Simulation summary

* Y3Co (Pnma): DFT-PBEsol volume 24.7 Å³ per atom
* Cu4Sn3Bi (Pmm2): SG4 volume 18.9 Å³ per atom
* ReGa3 (P42/mnm): DFT-PBEsol volume 18.3 Å³ per atom
* Pu2Zn3Ga (R-3m): DFT-PBEsol volume 17.8 Å³ per atom